Simulation summary

| crystal | symmetry | system | theory | remark | result |
|---|---|---|---|---|---|
| aqueous half-reaction [MoOF(OH)2(H2O)2] + e⁻ ⇌ [MoF(OH)4(H2O)]⁻ | - | - | r2SCAN-D4/SMD//B3LYP-D4 with no outer waters and a literature proton hydration energy | the same calculation in ωB97M-V/SMD missed its lab check; the method's mean absolute error on like measurements is 0.26 V | E° vs SHE -1.06 V |
| P21/m AuAl(010) with a flat, clean surface | - | 160 Å² surface cell, cell with β = 92° | LAK + Boltzmann transport | the same calculation in r2SCAN missed its lab check on pure metals | non-specularity 1 − p of electron scattering (0 if specular) 0.234; current-direction-averaged slope of film resistivity versus inverse thickness per surface, thick-film limit 4.78 μΩ cm nm; surface-scattering contribution to the resistivity–thickness product per surface, thick-film limit, current along [100] 7.07 μΩ cm nm; added resistivity times thickness per surface of a thick film (current perpendicular to [100]) 2.52 μΩ cm nm; diffuse scattering fraction 1 - p before relaxation (0 for specular scattering) 0.229; slope of film resistivity versus inverse thickness per surface, thick-film limit, if surface scattering were fully diffuse 20.40 μΩ cm nm |
| the gas-phase ion-pair formation e⁻ + TaCl3Br → TaCl3⁺ + Br⁻ + e⁻ | - | - | B2GP-PLYP-D3(BJ)//ωB97X-D3(BJ) | not checked against measurements | thermodynamic threshold energy at 0 K 8.05 eV |
| step Si2H6* + F* → SiH3SiH2* + HF* on the Si-terminated (112) facet of the tetragonal phase of WSi2 | - | - | RPBE//rev-vdW-DF2 | - | Ea relative to separately adsorbed reactants 2.05 eV |
| CF2 adsorbed on bare bixbyite Y2O3(111) | - | coverage 0.52 per nm², reacted: split into CO (with O from the surface, on Y) and 2 × F (on Y), 2 C-F bonds opened | ωB97M-V//r2SCAN+rVV10 | not checked against measurements; other products may be lower | reactive adsorption energy E_ads vs. gas-phase adsorbate (more negative = stronger binding) -6.05 eV |
| monoclinic (P21/c) HfO2 with Al on 6.25% of the cation sites, Si on 3.12% of the cation sites and compensating vacancies on 1.56% of the O sites | - | stress-free, one quasi-random Hf29Al2SiO63 cell | r2SCAN+rVV10 | - | monoclinic angle β 99.2 degrees; cell volume per cation 33.99 Å^3 |
| scandium aluminum nitride (ScAl7N8) | No. 8 | point defect P_i, alloy with ordered site occupancies | DFT-r2SCAN | the spin is unsure; a lower state may be missing; this charge state isn't settled | on-site magnetic moment of P in the 0 charge state, integrated over the PAW sphere 0.28 μ_B |
| a-InGaZnO4 (6.9 OH/nm²) | - | C atom (in CO2; bonded to 2 O, and to O of the surface) of reacted CO2 (turned into CHO3 (with OH from the slab, on In and Zn)), coverage 0.86 × 10¹⁴ cm⁻² | HSE06 ΔSCF on r2SCAN+rVV10 geometries | not checked against measurements; one small patch, and a learned potential made the glass; the surface is metastable, as it has a lower form; other products may be lower; less sure, as electrons probably drifted into a level that the hole pulls down | C 1s BE shift from C with 2 bonded O neighbors in CO2 vapor -2.64 eV |
| gaseous HI | - | name: hydrogen iodide | ωB97X-D3(BJ) | - | Hirshfeld partial charge on iodine -0.07 e; Hirshfeld partial charge on hydrogen 0.07 e |
| CH3N(C)CH2CH2N(CH2)CH3(ads) on NiAl(110) with Al/Ni termination | - | - | r2SCAN+rVV10//rev-vdW-DF2 | the same calculation in rev-vdW-DF2 missed its lab check | formation energy w.r.t. CH4(g) + NH3(g) + H2(g) 7.28 eV |
| amorphous indium gallium oxide with an atomic In:Ga ratio of 2:1 | - | In atom (bonded to 6 O; 3.58 Å from the defect) at interstitial H (charge +1; as a hydroxyl; nearest metals In at 2.6 Å, In at 2.6 Å, In at 2.9 Å, In at 3.2 Å and Ga at 3.4 Å) | HSE06 on r2SCAN geometries | such values missed their lab check, which had only other elements; a learned potential made the glass | nuclear quadrupole interaction constant C_Q(¹¹⁵In) -331 MHz |
| amorphous In-Ga-Zn oxide (In:Ga:Zn = 5:1:6) | - | Zn atom (bonded to 4 O; 3.13 Å from the defect) at interstitial H (charge -1; as H on metal; nearest metals Zn at 1.7 Å, In at 2.0 Å, In at 2.8 Å, In at 3.0 Å and Zn at 3.1 Å) | DFT-r2SCAN | not checked against measurements; a learned potential made the glass; usually not the lowest form at this charge; without the cell's charged background, about 0.2 eV higher per unit of positive charge; with the core hole its sign may differ | Zn 1s binding energy shift in the initial-state approximation, relative to the Zn mean in the pristine film 0.03 eV; change in the atom's initial-state Zn 1s binding energy on introducing the defect 0.03 eV |
| RhAl intermetallic | No. 221 | random vacancies on the Rh sublattice, 6% of Rh sites, equivalent to 2.8 per 100 total lattice sites | LDA on PBEsol geometries | - | g(EF), electronic density of states per atom at the Fermi level 0.23 states/(eV atom) |
| uncovered (110) surface of TiO2 in the rutile structure | - | ligand transfer O* + SO2Cl2 → O-SO2Cl* + Cl*, which hands Cl to a top Ti atom (originally bonded to 5 O), 1.15 nm² supercell | transition-state theory on rev-vdW-DF2//r2SCAN+rVV10 | not checked against measurements; a higher saddle may lie on the way; sensitive to the slab's thickness; the barrier may be largely the molecule's release from another site | log10 of the gas-surface reaction rate per open site in s⁻¹ at 1 Torr and 150 °C, gas phase as the initial state -9.0; log10 of the gas-surface reaction rate per open site in s⁻¹ at 1 Torr and 250 °C, gas phase as the initial state -7.1; log10 of the gas-surface reaction rate per open site in s⁻¹ at 1 Torr and 350 °C, gas phase as the initial state -5.8; log10 of the first-order rate constant in s⁻¹ for reaction of the adsorbed reactant at 150 °C -5.4; log10 of the first-order rate constant in s⁻¹ for reaction of the adsorbed reactant at 250 °C -1.9; log10 of the first-order rate constant in s⁻¹ for reaction of the adsorbed reactant at 350 °C 0.5 |
| Si | - | V_Si–In_Si, μ_tot(q = 0) = 1 μB, μ_tot(q = -1) = 2 μB | r2SCAN + one-dimensional multiphonon theory with HSE06 coupling | it has rearranged away from the named sites; the spin is unsure; other routes probably dominate; such values missed their lab check badly, and real capture can be far faster | direct non-radiative multiphonon capture cross-section for electrons at room temperature, defect initially in charge state 0 4.9e-21 cm² |
| [TeO(HO2)(OH)4]⁻(aq) | - | octahedral, singlet, ligand bound by 1 O, protonated at O; ligand, in any protonation state: peroxide | ωB97M-V/SMD//B3LYP-D4 with no outer waters | - | WBI between Te and the ligand's donor O 0.47; Te–O(oxo) WBI 0.94; smallest Te–O(hydroxide) Wiberg bond index (WBI) 0.55; maximum Te–OH Wiberg bond index 0.57 |
| monoclinic ZrO2(-111), hydroxylated (4.5 bridging OH per nm²) | - | tetrakis(dimethylamido)hafnium adsorbed on a full inhibitor layer of (dimethylamino)trimethylsilane (bound by SiMe3(NMe2) + H* → SiC3H9* + C2H7N; 3.0 per nm²), less one molecule per cell,, in-plane cell area 1.33 nm², pressure of the gas 10 Pa | transition-state theory on ωB97M-V//r2SCAN+rVV10 | not checked against measurements; with estimated vibrations | log10 θ_mol,eq (fractional, non-reactive) at 250 °C -9.2 |
| PCl3 adsorbed on the clean Ru(0001) surface | - | molecularly adsorbed at 0.99 per nm² | r2SCAN+rVV10 | at best metastable, as a reacted form is lower in r2SCAN+rVV10 | net atoms-in-molecules (Bader) charge on the adsorbate -0.28 e; change in surface work function due to the adsorbate -0.35 eV |
| AlCl3 adsorbed on the clean TaC(100) surface | - | molecularly adsorbed at 0.78 per nm² | r2SCAN+rVV10 | - | length of the shortest adsorbate-to-surface Cl-Ta bond 2.67 Å; length of the shortest adsorbate-to-surface Al-C bond 1.96 Å; largest change in Al-Cl bond length on adsorption 0.127 Å |
| gas-phase electron-impact dissociative ionization e + Fe(NO)2 → Fe(NO)⁺ + NO + 2e | - | - | r2SCAN-D4//ωB97X-D3(BJ) | not checked against measurements | thermodynamic threshold energy at 0 K 9.99 eV |
| ferroelectric orthorhombic HfO2 | - | point defect W_Hf, ground-state structure at each charge state q | DFT-r2SCAN | not checked against measurements | Ω_rel for q = +2 with EF at the valence-band maximum -3.9 Å^3; relaxation volume (charge state +2, electron reservoir at the CBM) -0.3 Å^3; dΔE_f/dε for (001) in-plane biaxial strain (positive in tension), q = +2, εF = 0 at the VBM 53 meV/%; strain derivative of the defect formation energy under uniaxial tension along [100], charge state +2, Fermi level at the VBM -39 meV/% |
| organosilicate glass (SiCOH) with two methyl groups to three Si (modelled as Si27C18O45H54) | - | one Cl2 molecule, at one cell's lowest site, centred 2.87 Å from the nearest atom of the undisturbed glass, closest contact Cl to O 2.72 Å, at rest | r2SCAN+rVV10 | the glass is a bond-switching model; for the intact gas, which may also react with the glass | highest harmonic frequency of the guest (host atoms fixed) 520 1/cm; ω_harm of the guest (2nd highest mode, fixed host) 100 1/cm; harmonic wavenumber ν̃ of the 3rd highest guest mode in a rigid glass matrix 90 1/cm; 4th highest guest harmonic frequency in the frozen-host approximation 60 1/cm; 5th highest guest harmonic frequency in the frozen-host approximation 40 1/cm; 6th highest guest harmonic frequency in the frozen-host approximation 30 1/cm |
| a-Al2O3 (7.2 OH/nm²) | - | PH3 adsorbed, surface cell area 1.11 nm² | transition-state theory on HSE06-D3(BJ)//r2SCAN+rVV10 | not checked against measurements; includes a surface proton's move; one patch of a glass that a learned potential made; the slab has a lower form | Arrhenius activation energy of molecular desorption at 250 °C 0.46 eV; log10 of the rate coefficient for molecular desorption in s⁻¹ at 150 °C 9.2; log10 of the rate coefficient for molecular desorption in s⁻¹ at 250 °C 10.3; log10 of the rate coefficient for molecular desorption in s⁻¹ at 350 °C 11.0; log10 of the rate coefficient for molecular desorption in s⁻¹ at 450 °C 11.5 |
| gas-phase reaction WCp2H2 + H2O → WCpH2(OH) + CpH | - | - | CCSD(T)//PBE0-D3(BJ) | not checked against measurements; the barrier from the reactants' complex may be much higher | single-step enthalpy barrier at 298 K from separated reactants 177.1 kJ/mol |